At the DFT-r2SCAN level, C-doped InSb (F-43m, 2.3×10²⁰ cm⁻³, 1.56% of Sb sites substituted) (neutral dopants in a periodic supercell, lattice constants fixed at the undoped r2SCAN+rVV10 values, without SOC) (remark: not checked against measurements; the doped cell's gap is inverted) shows an rms hole–defect scattering matrix element of the dopant multiplied by supercell volume Ω, for q = 0.42 Å⁻¹ at 0.18 eV from the valence band maximum of 13 eV Å³.
According to DFT-r2SCAN, Mg-doped cubic BN (F-43m) with 6.25% of the B sites substituted (5.3×10²¹ cm⁻³) (regularly spaced neutral dopants, constrained to the pristine r2SCAN cell, no SO coupling) (remark: not checked against measurements) has an rms hole–defect scattering matrix element of the dopant multiplied by supercell volume Ω, for q = 1.23 Å⁻¹ at 0.47 eV from the valence band maximum of 62 eV Å³.
According to r²SCAN on r²SCAN+rVV10 geometries, 2H-MoS2 (P63/mmc) with P on 1.56% of the S sites (5.8×10²⁰ cm⁻³) (bulk layered crystal, periodic array of neutral dopants, at the undoped r2SCAN+rVV10 lattice, no spin-orbit coupling) (remark: not checked against measurements) has an rms hole–defect scattering matrix element of the dopant multiplied by supercell volume Ω, for q = 0.57 Å⁻¹ at 0.48 eV from the valence band maximum of 110 eV Å³.
According to TASK on r²SCAN geometries, the P-4m2 phase of InAlP2 with beryllium substituted for 3.12% of its aluminum atoms (3.4×10²⁰ dopants per cm³) (ordered alloy supercell, periodic charge-neutral doping, pristine r2SCAN lattice constants, SOC not included) (remark: not checked against measurements) has an rms hole–defect scattering matrix element of the dopant multiplied by supercell volume Ω, for q = 0.48 Å⁻¹ at 0.17 eV from the valence band maximum of 110 eV Å³.
At the TASK on r²SCAN geometries level, Li-doped CdTe (F-43m, 4.5×10²⁰ cm⁻³, 3.12% of Cd sites substituted) (neutral dopants in a periodic supercell, lattice constants fixed at the undoped r2SCAN+rVV10 values, without SOC) (remark: not checked against measurements) shows an rms hole–defect scattering matrix element of the dopant multiplied by supercell volume Ω, for q = 0.48 Å⁻¹ at 0.18 eV from the valence band maximum of 20 eV Å³.
At the DFT-r2SCAN level, the P-4m2 phase of GaAlAs2 with zinc substituted for 3.12% of its aluminum atoms (3.4×10²⁰ dopants per cm³) (ordered alloy supercell, periodic charge-neutral doping, pristine r2SCAN lattice constants, SOC not included) (remark: not checked against measurements) shows an rms hole–defect scattering matrix element of the dopant multiplied by supercell volume Ω, for q = 0.48 Å⁻¹ at 0.17 eV from the valence band maximum of 52 eV Å³.
At the DFT-r2SCAN level, Na-doped CdTe (F-43m, 9.0×10²⁰ cm⁻³, 6.25% of Cd sites substituted) (neutral dopants in a periodic supercell, lattice constants fixed at the undoped r2SCAN+rVV10 values, without SOC) (remark: not checked against measurements) shows an rms hole–defect scattering matrix element of the dopant multiplied by supercell volume Ω, for q = 0.68 Å⁻¹ at 0.19 eV from the valence band maximum of 47 eV Å³.
According to DFT-r2SCAN, Zn-doped InSb (F-43m, 2.3×10²⁰ cm⁻³, 1.56% of In sites substituted) (neutral dopants in a periodic supercell, lattice constants fixed at the undoped r2SCAN+rVV10 values, without SOC) (remark: not checked against measurements) has an rms hole–defect scattering matrix element of the dopant multiplied by supercell volume Ω, for q = 0.42 Å⁻¹ at 0.18 eV from the valence band maximum of 39 eV Å³.
According to HSE06 on r²SCAN geometries, diamond (Fd-3m) with B on 0.781% of the C sites (1.4×10²¹ cm⁻³) (periodic array of neutral dopants, at the undoped r2SCAN lattice, no spin-orbit coupling) (remark: not checked against measurements) has an rms hole–defect scattering matrix element of the dopant multiplied by supercell volume Ω, for q = 0.76 Å⁻¹ at 0.51 eV from the valence band maximum of 22 eV Å³.